{"formula": "MgZn₃Se₄ (magnesium zinc selenide)", "sg": "P4̄3m, #215", "xc": "DFT-PBE", "directionally averaged hole effective mass (harmonic mean) [m₀]": 0.284, "VRH shear modulus G [GPa]": 22.81, "VRH-averaged elastic modulus E [GPa]": 59.85, "maximum zone-centre phonon frequency ω_max of the modelled cell [cm^-1]": 286.3, "formation energy referenced to the F4̄3m phases of ZnSe and MgSe [meV atom⁻¹]": 10.15, "Voigt-Reuss-Hill Poisson ratio ν_VRH": 0.312}
{"formula": "Al₄Sb₃As", "sg": "P4̄3m, #215", "xc": "DFT-PBE", "directionally averaged hole effective mass (harmonic mean) [m₀]": 0.166, "VRH shear modulus G [GPa]": 30.85, "VRH-averaged elastic modulus E [GPa]": 77.51, "maximum zone-centre phonon frequency ω_max of the modelled cell [cm^-1]": 341.6, "formation energy referenced to the F4̄3m phases of AlSb and AlAs [meV atom⁻¹]": 23.81}
{"formula": "Cs₃Cd₂PbF₉ (cesium cadmium lead fluoride)", "sg": "P3̄m1, #164", "xc": "DFT-PBEsol", "directionally averaged hole effective mass (harmonic mean) [m₀]": 1.067, "formation energy referenced to the Pm3̄m phases of CsPbF₃ and CsCdF₃ [meV atom⁻¹]": -2.497}
{"formula": "HgSbS₃", "case": "freestanding sheet", "xc": "DFT-PBEsol", "directionally averaged hole effective mass (harmonic mean) [m₀]": 0.442}
{"formula": "GeSiO₄", "sg": "P2₁, #4", "xc": "mBJ", "remark": "doubtful", "directionally averaged hole effective mass (harmonic mean) [m₀]": 3.617}
{"formula": "NaSc3HgSbAs3", "sg": "R3m", "xc": "DFT-PBE", "remark": "doubtful: the gap is so narrow that the bands may be inverted", "directionally averaged hole effective mass (harmonic mean) [m₀]": 0.583}
{"formula": "In₂TeSe", "sg": "R3m, #160", "case": "freestanding sheet, 1L nanosheet", "xc": "r2SCAN+D3(BJ)", "directionally averaged hole effective mass (harmonic mean) [m₀]": 0.239}
{"formula": "1T-SnSSe", "case": "freestanding sheet, 4-layer stack", "xc": "PBE+D3", "directionally averaged hole effective mass (harmonic mean) [m₀]": 0.400}
{"formula": "Cs₂SBr₃I₃", "sg": "R3m, #160", "xc": "DFT-PBEsol", "directionally averaged hole effective mass (harmonic mean) [m₀]": 0.913}
{"formula": "PbBr₂ (lead bromide)", "sg": "Pnma, #62", "case": "freestanding sheet, 2-layer stack", "xc": "rev-vdW-DF2", "remark": "doubtful", "directionally averaged hole effective mass (harmonic mean) [m₀]": 1.288}
{"formula": "K₄HfZrF₁₂ (potassium hafnium zirconium fluoride)", "sg": "C2, #5", "xc": "DFT-PBE", "remark": "doubtful", "directionally averaged hole effective mass (harmonic mean) [m₀]": 8.176}
{"formula": "Ga₂SeS", "sg": "P3m1, #156", "xc": "PBE+D3(BJ)", "directionally averaged hole effective mass (harmonic mean) [m₀]": 0.308}
{"formula": "In₂ClBr", "sg": "Amm2, #38", "case": "freestanding sheet, 3-layer stack", "xc": "GLLB-SC", "directionally averaged hole effective mass (harmonic mean) [m₀]": 0.276}
{"formula": "Rb2Cu2Ti2P3N", "sg": "Fmm2", "xc": "DFT-PBEsol", "remark": "doubtful", "directionally averaged hole effective mass (harmonic mean) [m₀]": 0.527}
{"formula": "Sn₂Ge₆SeS₇", "sg": "Cm, #8", "xc": "rev-vdW-DF2", "directionally averaged hole effective mass (harmonic mean) [m₀]": 0.488, "formation energy referenced to the Pm phases of SnGe₃Se₄ and SnGe₃S₄ [meV atom⁻¹]": 2.060}
{"formula": "Zn3SeTe2", "sg": "P3m1", "xc": "DFT-PBEsol", "directionally averaged hole effective mass (harmonic mean) [m₀]": 0.181, "VRH shear modulus G [GPa]": 24.95, "VRH-averaged elastic modulus E [GPa]": 64.87, "c11 [GPa]": 92.66, "c12 [GPa]": 36.89}
{"formula": "GeSiAs₂O", "sg": "Cc, #9", "xc": "AM05", "directionally averaged hole effective mass (harmonic mean) [m₀]": 0.520}
{"formula": "Sc₂AlIn₃N₆ (scandium aluminum indium nitride)", "sg": "Cm, #8", "xc": "DFT-PBEsol", "remark": "doubtful", "directionally averaged hole effective mass (harmonic mean) [m₀]": 1.014}
{"formula": "Al₆AsP₅", "sg": "Cm, #8", "xc": "DFT-PBEsol", "directionally averaged hole effective mass (harmonic mean) [m₀]": 0.326, "formation energy referenced to the F4̄3m phases of AlP and AlAs [meV atom⁻¹]": 2.625}
{"formula": "HfZrO₄ (hafnium zirconium oxide)", "sg": "C2/m, #12", "case": "freestanding sheet, 2-layer stack", "xc": "PBE+D3(BJ)", "remark": "doubtful", "directionally averaged hole effective mass (harmonic mean) [m₀]": 2.373}
{"formula": "tetragonal BiOI", "sg": "P4/nmm", "xc": "GLLB-SC", "remark": "doubtful", "directionally averaged hole effective mass (harmonic mean) [m₀]": 0.650}
{"formula": "In₃GaTe₄ (indium gallium telluride)", "sg": "Pm, #6", "case": "freestanding sheet, 1L nanosheet", "xc": "r2SCAN+D3(BJ)", "directionally averaged hole effective mass (harmonic mean) [m₀]": 3.054}
{"formula": "Mo3S4SeTe", "sg": "Cm", "case": "sheet, 2 layers", "xc": "r2SCAN+D3(BJ)", "directionally averaged hole effective mass (harmonic mean) [m₀]": 1.533}
{"formula": "Sb₄Se₃Te₃", "case": "freestanding sheet", "xc": "DFT-PBE", "directionally averaged hole effective mass (harmonic mean) [m₀]": 0.703}